Calculated properties

ZrSn3S4Se4 (C2/m), As substituting for S (next to 3 Sn), 25% As; r²SCAN; cell length a: 13.39 Å; b: 7.577 Å; c lattice constant: 7.744 Å; mean distance between the dopant and its 3 nearest neighbours: 2.703 Å; relative change in mean atomic volume: 1.535 %
AuInLaSr (F-43m, No. 216), Ba at the La position, 1 in 8; r²SCAN; cell length a: 7.829 Å; mean distance between the dopant and its 8 nearest neighbours: 3.544 Å; relative change in mean atomic volume: 1.381 %
AuGaZn4 (P4/mmm, No. 123); r²SCAN; cell length a: 3.452 Å; c lattice constant: 7.800 Å; crystal density: 9.440 g/cm^3; mean nearest-neighbor separation: 2.583 Å; min. internuclear distance: 2.557 Å
MoNb2Ni (P4/mmm, No. 123); r²SCAN; cell length a: 3.221 Å; c lattice constant: 5.992 Å
Cr4V5 (I4/mmm, No. 139); r²SCAN; cell length a: 8.745 Å; c lattice constant: 2.893 Å; crystal density: 6.945 g/cm^3; mean nearest-neighbor separation: 2.483 Å; min. internuclear distance: 2.474 Å
Ti2PtPdIn2 (P-6m2); r²SCAN; cell length a: 4.638 Å; c lattice constant: 5.561 Å
Pt5S3Se6Te (P3m1); r2SCAN+D3(BJ); cell length a: 3.711 Å; c lattice constant: 25.75 Å
Al3PdRh2Zr3 (P31m, No. 157), Pt at the Rh position, 1 in 6; r²SCAN; cell length a: 7.233 Å; c lattice constant: 3.454 Å; mean distance between the dopant and its 9 nearest neighbours: 2.790 Å; relative change in mean atomic volume: 0.440 %
KRhTe2 (R3m, No. 160), Sn at the Rh position, 1 in 7; r²SCAN; cell length a: 4.123 Å; c lattice constant: 23.79 Å; mean distance between the dopant and its 6 nearest neighbours: 2.987 Å; relative change in mean atomic volume: 3.175 %
Br3Cu2HgI (P1, No. 1); r²SCAN; cell length a: 5.970 Å; b: 5.971 Å; c lattice constant: 7.011 Å
MgCr2O4 (Cmcm), S substituting for O (next to 3 Cr and 2 Mg), 1 in 24; r²SCAN (remark: not the ground state); cell length a: 2.908 Å; b: 9.581 Å; c lattice constant: 9.852 Å; mean distance between the dopant and its 5 nearest neighbours: 2.345 Å; relative change in mean atomic volume: 4.051 %
pyrite-type GeN2, Li at the Ge position, 1 in 8; r²SCAN; cell length a: 4.707 Å; mean distance between the dopant and its 6 nearest neighbours: 2.106 Å; relative change in mean atomic volume: 1.542 %
O5SiSnZn (Amm2, No. 38); GGA-PBEsol; cell length a: 9.935 Å; b: 3.699 Å; c lattice constant: 9.785 Å
GePtSc (Pnma, No. 62), Zn at the Pt position, 1 in 8; r²SCAN; cell length a: 6.643 Å; b: 4.216 Å; c lattice constant: 7.437 Å; mean distance between the dopant and its 10 nearest neighbours: 2.845 Å; relative change in mean atomic volume: 0.004 %
CoCu5Sn6 (R-3, No. 148), Li at the Cu position (site 1 of 3), 1 in 20; r²SCAN; cell length a: 7.080 Å; c lattice constant: 15.16 Å; mean distance between the dopant and its 8 nearest neighbours: 2.686 Å; relative change in mean atomic volume: 0.395 %
AcCsTe2 (R-3m, No. 166); HSE; cell length a: 4.898 Å; c lattice constant: 26.82 Å; crystal density: 5.500 g/cm^3; mean nearest-neighbor separation: 3.487 Å; min. internuclear distance: 3.355 Å